GeSb$_{2}$S$_{2}$Te$_{2}$, sheet; HSE06@PBE (remark: doubtful); ionization potential (IP) 6.59 eV
CdSnI$_{4}$, sheet; HSE06; ionization potential (IP) 6.32 eV
GeBi2Te4, sheet, +1% biaxial strain in its plane; PBE (remark: doubtful); ionization potential (IP) 5.32 eV
BaSb$_{2}$Te$_{4}$, sheet; PBE0@PBE; ionization potential (IP) 5.99 eV
WMoS$_{2}$Se$_{2}$, sheet, in-plane ε$_{xx}$ = ε$_{yy}$ = +1.5%; LDA; ionization potential (IP) 5.65 eV
BiSb$_{3}$Se$_{6}$, sheet; HSE06@PBE; ionization potential (IP) 5.71 eV
InGaSe$_{2}$, sheet, uniaxial Δa/a$_{0}$ = +3.2% at fixed transverse dimensions, with a the shortest lattice vector; PBEsol (remark: doubtful); ionization potential (IP) 5.82 eV
InGaTe$_{2}$, sheet; LDA (remark: doubtful); ionization potential (IP) 5.48 eV
PtPdSe$_{2}$S$_{2}$, sheet, in-plane ε$_{xx}$ = ε$_{yy}$ = -0.8%; AM05; ionization potential (IP) 5.17 eV
VReSe$_{2}$S$_{2}$, sheet, +1% in-plane uniaxial strain perpendicular to the shortest lattice vector, other dimensions fixed; PBE (remark: doubtful); ionization potential (IP) 5.34 eV
GaSbS$_{3}$, sheet; HSE03 (remark: doubtful); ionization potential (IP) 5.51 eV
MgY$_{2}$H$_{8}$, sheet; PBEsol; ionization potential (IP) 6.71 eV
Tl4O3, sheet; vdW-DF-cx; ionization potential (IP) 4.46 eV
In$_{5}$GaSe$_{6}$, sheet; r²SCAN+rVV10 (remark: doubtful); ionization potential (IP) 6.15 eV
PbO, sheet, +2.4% uniaxial strain in its plane, at right angles to a shortest lattice vector; HSE03; ionization potential (IP) 5.29 eV
ZrNCl, sheet, in-plane ε$_{xx}$ = ε$_{yy}$ = +2.4%; HSE06@PBE; ionization potential (IP) 7.25 eV
Mo$_{2}$SeS$_{3}$, sheet, in-plane ε$_{xx}$ = ε$_{yy}$ = +1.6%; HSE06@PBE; ionization potential (IP) 5.86 eV
WSe$_{2}$, sheet; HSE06; ionization potential (IP) 5.46 eV
GaTe, sheet, in-plane ε$_{xx}$ = ε$_{yy}$ = +6%; WC; ionization potential (IP) 5.23 eV
Bi$_{2}$Se$_{3}$, sheet; HSE06; ionization potential (IP) 6.28 eV
BiOI, sheet, +3% uniaxial strain along a shortest lattice vector; LDA; ionization potential (IP) 6.36 eV
WMo$_{3}$O$_{12}$, sheet, in-plane ε$_{xx}$ = ε$_{yy}$ = -2%; LDA (remark: doubtful); ionization potential (IP) 8.77 eV
Ga$_{2}$SeS, sheet; PBEsol (remark: doubtful); ionization potential (IP) 5.96 eV
WMoSe$_{4}$, sheet; PW91; ionization potential (IP) 5.28 eV